DFT results

Calculations on N incorporated on the O sublattice in BaMgTe₂O₇ (space group Ama2, no. 40) (4b position, fractional coordinates 0.25, 0.49, 0.96) with DD-RSH-CAM yield an acceptor level (0/1−) above Ev of 3.14 eV and an acceptor level (0/1−) below Ec of 2.16 eV. With DD-RSH-CAM, we obtain for a H interstitial defect in SiSeS (space group Cmmm, no. 65) a transition level (1+/1−) above Ev of 2.25 eV and a transition level (1+/1−) below Ec of 1.55 eV. Calculations on F incorporated on the Se sublattice in Ag₂CdSiTe₂Se₂ (space group C2, no. 5) with r2SCAN+rVV10 with HSE06 band edges (remark: further charges may be stable) yield a transition level (1+/1−) above Ev of 1.23 eV and a transition level (1+/1−) below Ec of 0.10 eV. With r2SCAN with HSE06 band edges, we obtain for Mo incorporated on the Ta sublattice in barium metatantalate (space group P3̄1m, no. 162) (remark: further charges may be stable) a donor level (1+/0) above Ev of 3.12 eV, a donor level (1+/0) below Ec of 2.81 eV, an acceptor level (0/1−) above Ev of 4.31 eV, an acceptor level (0/1−) below Ec of 1.62 eV, a double acceptor level (1−/2−) above Ev of 4.77 eV and a double acceptor level (1−/2−) below Ec of 1.16 eV. With r2SCAN+rVV10 with HSE06 band edges, we obtain for Tm incorporated on the Cd sublattice in ordered Mg₀.₂₅Cd₀.₅Zn₀.₂₅Te (space group I4̄, no. 82) (crystallographic site 2c, frac. coords. [0, 0.5, 0.25]) (remark: further charges may be stable; 4f levels left out) a transition level (1+/1−) above Ev of 2.11 eV and a transition level (1+/1−) below Ec of 0.03 eV. With HSE06 hybrid DFT, we obtain for vanadium incorporated on the Ge sublattice in calcium metagermanate (space group P1̄, no. 2) (Wyckoff site 2i, x = 0.28, y = 0.77, z = 0.5) a donor level (1+/0) above Ev of 2.95 eV, a donor level (1+/0) below Ec of 2.27 eV, an acceptor level (0/1−) above Ev of 4.59 eV, an acceptor level (0/1−) below Ec of 0.63 eV, a double acceptor level (1−/2−) above Ev of 4.84 eV and a double acceptor level (1−/2−) below Ec of 0.38 eV. Calculations on an O self-interstitial in ordered Hf₀.₅Ti₀.₅O₂ (space group I4₁/a, no. 88) with HSE06 hybrid DFT yield a transition level (2+/0) above Ev of 0.89 eV, a transition level (2+/0) below Ec of 4.08 eV, a transition level (0/2−) above Ev of 2.47 eV and a transition level (0/2−) below Ec of 2.50 eV. Calculations on Al incorporated on the Hf sublattice in Sr₄Hf₃SnO₁₂ (space group P1̄, no. 2) (Wyck. 1a, frac. coords. 0 0 0) with r2SCAN with HSE06 band edges (remark: further charges may be stable) yield an acceptor level (0/1−) above Ev of 1.12 eV and an acceptor level (0/1−) below Ec of 4.81 eV.